{"compound": "a-In–Ga–Zn–O with cation ratio In:Ga:Zn = 2:1:3", "system": "O atom (neighbours Zn at 2.00 Å (which has 4 O), In at 2.07 Å (4 O), Zn at 2.13 Å (4 O), In at 2.20 Å (4 O); 3.01 Å from the defect) at an O vacancy holding two H (charge 0; as two H on metals; the missing O was bonded to 4 In; nearest metals In at 2.2 Å, In at 2.3 Å, In at 2.4 Å, In at 2.8 Å and Zn at 3.0 Å)", "method": "LAK on r²SCAN geometries", "remark": "such values missed their lab check; a learned potential made the glass", "¹⁷O C_Q [MHz]": -3.20, "quadrupolar asymmetry": 0.37}
{"compound": "a-In–Ga–Zn–O with cation ratio In:Ga:Zn = 1:3:6", "system": "O atom (bonded to 4 Zn; 3.90 Å from the defect) at an O vacancy holding one H (charge -1; as H on metal; the missing O was bonded to 1 Ga and 3 Zn; nearest metals Zn at 1.5 Å, Ga at 1.7 Å, Zn at 2.0 Å, Zn at 2.3 Å and Ga at 3.5 Å)", "method": "r2SCAN", "remark": "such values missed their lab check; a learned potential made the glass; metals trap two of the electrons, and in HSE06 such forms are almost never as stable as charge +1", "¹⁷O C_Q [MHz]": 4.51, "quadrupolar asymmetry": 0.31}
{"compound": "amorphous Ga-Zn mixed oxide with a molar Ga-to-Zn ratio of 1:1", "system": "O atom (bonded to 1 Ga and 3 Zn; 2.97 Å from the defect) at an O vacancy holding two H (charge +2; as one H on metal and a hydroxyl; the missing O was bonded to 2 Ga and 1 Zn; nearest metals Ga at 1.8 Å, Zn at 2.2 Å, Ga at 2.9 Å, Zn at 3.1 Å and Ga at 3.2 Å)", "method": "r2SCAN", "remark": "such values missed their lab check; a learned potential made the glass; the sign means little, as η is near 1", "¹⁷O C_Q [MHz]": 2.76, "quadrupolar asymmetry": 0.93}
{"compound": "amorphous In-Ga mixed oxide with a molar In-to-Ga ratio of 2:1", "system": "O atom (bonded to 4 In; 3.53 Å from the defect) at an O vacancy holding one H (charge +1; as H on metal; the missing O was bonded to 2 In and 1 Ga; nearest metals Ga at 1.9 Å, In at 2.1 Å, In at 2.7 Å, In at 3.3 Å and In at 3.5 Å)", "method": "HSE06 on r²SCAN geometries", "remark": "such values missed their lab check; a learned potential made the glass", "¹⁷O C_Q [MHz]": -1.90}